DFT results

Crystal & Symmetry & System & Functional & Remark & Formation energy per atom relative to the parent bulk crystal at 0 K [eV per atom] & Surface excess energy based on nominal area at 0 K [J m⁻²] \\
\hline
Re & P63/mmc & free-standing 0.22 nm thick (0001) film, 1 atomic layer & PBEsol on rescaled r2SCAN geometries & not checked against measurements; the relaxation wasn't fully converged & 3.251 & 3.98 \\
Ti (titanium) & P6₃/mmc & freestanding 1.78 nm thick membrane with (10-10) surface orientation, made, 14 atomic layers, both faces Ti-terminated and cut 0.85 Å above the next layer & RPBE on rescaled r2SCAN geometries & not checked against measurements & 0.232 & 1.87 \\